DFT results

formula & symmetry & theory & result \\
\hline
LaIr4In6 & I-42m & DFT (r2SCAN) & Fermi-level density of states 0.58 per eV per atom \\
K$_4$IrO$_5$ & #79 & DFT (r2SCAN) & formation energy relative to the convex hull 22 meV atom⁻¹; energy of cohesion 3.82 eV atom⁻¹; volumetric mass density 4.09 g/cm³; spin-orbit-corrected formation energy per atom -1.352 eV atom⁻¹ \\